Computed values

Formula	Case	Theory	Remark	Result
gas-phase reaction In(NMe2)3 + H2S → In(NMe2)2(SH) + HNMe2	-	ωB97M(2)//ωB97M-V	not checked against measurements; the reactants first form a complex; the barrier from the reactants' complex may be much higher	single-step enthalpy of the transition state relative to separated reactants at 298 K -29.0 kJ/mol
the gas-phase reaction CoHI → Co + HI	-	r2SCAN-D4//ωB97M-V	not checked against measurements; the saddle lies below the separated products; spin-orbit coupling is treated only roughly	HTS − H_reactants at 298 K, single step 188.1 kJ/mol
gas-phase reaction SiH3(NMe2) + H2O → SiH2(NMe2)(OH) + H2	-	r2SCAN-D4//PBE0-D3(BJ)	not checked against measurements; the barrier from the reactants' complex may be much higher	single-step enthalpy of the transition state relative to separated reactants at 298 K 110.1 kJ/mol
gas-phase reaction Al(OEt)3 → Al(OH)(OEt)2 + C2H4	-	PBE0-D3(BJ)	not checked against measurements	HTS − H_reactants at 298 K, single step 262.0 kJ/mol; single-step entropy of activation, ΔS‡, at 298 K and 1 bar 15 J/(mol K)
gas-phase reaction In(dmap)3 + H2O → In(OH)(dmap)2 + Hdmap	dmap: 1-dimethylamino-2-propoxo	ωB97M-V//PBE0-D3(BJ)	not checked against measurements; the saddle lies below the separated products; the reactants first form a complex; the barrier from the reactants' complex may be much higher	single-step enthalpy of the transition state relative to separated reactants at 298 K -18.2 kJ/mol; one-step free-energy barrier at T = 298 K and p = 1 bar, measured from the isolated reactants 32 kJ/mol; one-step free-energy barrier at T = 500 K and p = 1 bar, measured from the isolated reactants 66 kJ/mol; one-step free-energy barrier at T = 700 K and p = 1 bar, measured from the isolated reactants 99 kJ/mol
gas-phase reaction Zr(OEt)4 + NH3 → Zr(NH2)(OEt)3 + EtOH	-	ωB97M(2)//PBE0-D3(BJ)	not checked against measurements; the saddle lies below the separated products; the barrier from the reactants' complex may be much higher	single-step enthalpy of the transition state relative to separated reactants at 298 K 38.8 kJ/mol
gas-phase reaction TaCl5 + NH3 → TaCl4(NH2) + HCl	-	PBE0-D3(BJ)	not checked against measurements; the barrier from the reactants' complex may be much higher	single-step enthalpy of the transition state relative to separated reactants at 298 K 22.3 kJ/mol; entropy change from separated reactants to the transition state of one step (298 K, 1 bar) -144 J/(mol K)
the gas-phase reaction Ga(tBu)3 + NH3 → Ga(tBu)2(NH2) + isobutane	-	CCSD(T)//PBE0-D3(BJ)	not checked against measurements; the barrier from the reactants' complex may be much higher	single-step enthalpy of the transition state relative to separated reactants at 298 K 65.0 kJ/mol
gas-phase reaction AlH2Br → AlBr + H2	-	PBE0-D3(BJ)	the same calculation in ωB97M-V missed its lab check on main-group barriers	transition-state enthalpy relative to reactants at 298 K, one step 294.3 kJ/mol; single-step activation entropy at 298 K and 1 bar 11 J/(mol K)
gas-phase reaction Sn(NEtMe)4 → Sn(NHMe)(NEtMe)3 + C2H4	-	PBE0-D3(BJ)	not checked against measurements	HTS − H_reactants at 298 K, single step 251.8 kJ/mol; single-step entropy of activation, ΔS‡, at 298 K and 1 bar 2 J/(mol K)
the gas-phase reaction Lu(OiPr)3 → Lu(OH)(OiPr)2 + propene	-	CCSD(T)//PBE0-D3(BJ)	not checked against measurements	HTS − H_reactants at 298 K, single step 277.8 kJ/mol
gas-phase reaction SiH3CH3 → CH4 + SiH2	-	CCSD(T)//PBE0-D3(BJ)	the same calculation in ωB97M-V missed its lab check on main-group barriers	transition-state enthalpy relative to reactants at 298 K, one step 299.4 kJ/mol
gas-phase reaction Ti(OtBu)4 + NH3 → Ti(NH2)(OtBu)3 + tBuOH	-	r2SCAN-D4//PBE0-D3(BJ)	not checked against measurements; the saddle lies below the separated products; the barrier from the reactants' complex may be much higher	single-step enthalpy of the transition state relative to separated reactants at 298 K 57.1 kJ/mol
gas-phase reaction WHF3 → WF2 + HF	-	ωB97M-V//PBE0-D3(BJ)	not checked against measurements	HTS − H_reactants at 298 K, single step 277.3 kJ/mol; one-step Gibbs energy of the transition state relative to the reactants at 298 K and 1 bar 276 kJ/mol; one-step Gibbs energy of the transition state relative to the reactants at 500 K and 1 bar 276 kJ/mol; one-step Gibbs energy of the transition state relative to the reactants at 700 K and 1 bar 276 kJ/mol
formation of Rh(NH2)2Cl(CO) from RhCl(CO) and N2H4 by gas-phase oxidative addition	-	PW6B95-D3(BJ)//ωB97X-D3(BJ)	the same calculation in ωB97M-V missed its lab check on activation energies; spin-contaminated; a far lower saddle may exist	Δ‡H at 298 K (singlet PES, referenced to separated reactants) 65.3 kJ/mol
gas-phase reaction B(OMe)3 + HF → BF(OMe)2 + MeOH	-	PBE0-D3(BJ)	not checked against measurements; the barrier from the reactants' complex may be much higher	single-step enthalpy of the transition state relative to separated reactants at 298 K 65.3 kJ/mol; entropy change from separated reactants to the transition state of one step (298 K, 1 bar) -138 J/(mol K)
gas-phase reaction CoCp(CO)2 + Si(NH2)4 → Co(NHSi(NH2)3)(CO)2 + CpH	second reactant: a molecular model of an amino group; surface modeled: silicon nitride	PBE0-D3(BJ)//ωB97X-D3(BJ)	not checked against measurements; another of the model's groups binds in the highest saddle, which may lie too low	Δ‡H at 298 K (singlet PES, referenced to separated reactants) 115.9 kJ/mol
gas-phase reaction SeH(vinyl) → Se + C2H4	-	ωB97M(2)//PBE0-D3(BJ)	not checked against measurements; the products need a change of spin	HTS − H_reactants at 298 K, single step 195.4 kJ/mol
gas-phase reaction MoOCl4 + Si(OH)2(OSiH3)2 → Mo(OSi(OH)(OSiH3)2)(OH)Cl4	second reactant: a molecular model of a geminal silanol; surface modeled: silica	PW6B95-D3(BJ)//ωB97X-D3(BJ) (ωB97X-V for some structures)	not checked against measurements	Δ‡H at 298 K (singlet PES, referenced to separated reactants) 83.2 kJ/mol
gas-phase reaction Sb(OiPr)3 → SbH(OiPr)2 + Me2CO	-	ωB97M-V//PBE0-D3(BJ)	not checked against measurements	HTS − H_reactants at 298 K, single step 173.1 kJ/mol; one-step Gibbs energy of the transition state relative to the reactants at 298 K and 1 bar 175 kJ/mol; one-step Gibbs energy of the transition state relative to the reactants at 500 K and 1 bar 175 kJ/mol; one-step Gibbs energy of the transition state relative to the reactants at 700 K and 1 bar 175 kJ/mol
the gas-phase reaction SiEtF3 → SiHF3 + C2H4	-	r2SCAN-D4//PBE0-D3(BJ)	not checked against measurements	HTS − H_reactants at 298 K, single step 339.1 kJ/mol
gas-phase reaction MoOF4 + Si(NH2)(OSiH3)3 → MoO(NHSi(OSiH3)3)F3 + HF	second reactant: a molecular model of an amino group on oxide; surface modeled: silicon oxynitride	PW6B95-D3(BJ)//ωB97X-D3(BJ)	not checked against measurements	Δ‡H at 298 K (singlet PES, referenced to separated reactants) 17.2 kJ/mol
the gas-phase reaction Mo(MeCp)(CO)(NO) + Si(OH)(NH2)3 → MoH(OSi(NH2)3)(MeCp)(CO)(NO)	second reactant: a molecular model of a silanol on nitride; surface modeled: silicon nitride	ωB97M-V//ωB97X-D3(BJ)	not checked against measurements	Δ‡H at 298 K (singlet PES, referenced to separated reactants) -17.0 kJ/mol
gas-phase reaction Rh(iPr-amd)(CO)2 + H2 → RhH(CO)2 + HiPr-amd	iPr-amd: N,N'-diisopropylacetamidinato	CCSD(T)//PBE0-D3(BJ)	not checked against measurements; the saddle lies below the separated products; oxidative addition wasn't searched	single-step enthalpy of the transition state relative to separated reactants at 298 K 87.3 kJ/mol
gas-phase reaction Hf(nPr)(OMe)3 → HfH(OMe)3 + propene	-	ωB97M-V//PBE0-D3(BJ)	not checked against measurements	HTS − H_reactants at 298 K, single step 138.6 kJ/mol; one-step Gibbs energy of the transition state relative to the reactants at 298 K and 1 bar 142 kJ/mol; one-step Gibbs energy of the transition state relative to the reactants at 500 K and 1 bar 143 kJ/mol; one-step Gibbs energy of the transition state relative to the reactants at 700 K and 1 bar 143 kJ/mol
gas-phase reaction AlCl2(NiPr2) → AlHCl2 + iPrN=CMe2	-	CCSD(T)//PBE0-D3(BJ)	not checked against measurements; the saddle lies below the separated products	HTS − H_reactants at 298 K, single step 129.3 kJ/mol
gas-phase reaction Ru(C2H5)Cp(CO) + Si(NH2)4 → RuH(NHSi(NH2)3)(C2H5)Cp(CO)	second reactant: a molecular model of an amino group; surface modeled: silicon nitride	PBE0-D3(BJ)//ωB97X-D3(BJ)	not checked against measurements	Δ‡H at 298 K (singlet PES, referenced to separated reactants) 81.6 kJ/mol
the gas-phase reaction SiH3(NsBu2) + NH3 → SiH2(NH2)(NsBu2) + H2	-	CCSD(T)//PBE0-D3(BJ)	not checked against measurements; the barrier from the reactants' complex may be much higher	single-step enthalpy of the transition state relative to separated reactants at 298 K 159.1 kJ/mol
gas-phase formation of TiBr3I and HBr from TiBr4 and HI by protonolysis	-	CCSD(T)//ωB97X-D3(BJ)	the same calculation in ωB97M-V missed its lab check on activation energies; its basis overbinds saddles with such heavy atoms, so the barrier is probably too low	Δ‡H at 298 K (singlet PES, referenced to separated reactants) 63.0 kJ/mol
the gas-phase oxidative addition Ir(CH2CHCH2)(CO)3 + NH3 → IrH(CH2CHCH2)(NH2)(CO)3	-	r2SCAN-D4//ωB97X-D3(BJ)	the same calculation in ωB97M-V missed its lab check on activation energies	Δ‡H at 298 K (singlet PES, referenced to separated reactants) 170.6 kJ/mol
gas-phase reaction LaEt3 → LaHEt2 + C2H4	-	PBE0-D3(BJ)	not checked against measurements; the saddle lies below the separated products	HTS − H_reactants at 298 K, single step 89.8 kJ/mol; single-step entropy of activation, ΔS‡, at 298 K and 1 bar 1 J/(mol K)
gas-phase reaction SiH3(NsBu2) + HF → SiH3F + HNsBu2	-	ωB97M-V//PBE0-D3(BJ)	not checked against measurements; the barrier from the reactants' complex may be much higher	single-step enthalpy of the transition state relative to separated reactants at 298 K 3.0 kJ/mol; one-step free-energy barrier at T = 298 K and p = 1 bar, measured from the isolated reactants 53 kJ/mol; one-step free-energy barrier at T = 500 K and p = 1 bar, measured from the isolated reactants 86 kJ/mol; one-step free-energy barrier at T = 700 K and p = 1 bar, measured from the isolated reactants 120 kJ/mol